First-principles data

PbSi$_{2}$C$_{3}$ (space group #119)
functional: PET-OMat-S (machine-learned potential)
volume per atom: 12.8 A^3/atom

Ru5Pt3 (space group Pmm2), +2% uniaxial strain along [100], other dimensions held
functional: PBE
average DOS within approximately ±0.2 eV of the Fermi level: 1.215 states/eV per atom
E(ε) − E(0): 7.590 meV atom⁻¹
σ (uniaxial, tension positive): 8.017 GPa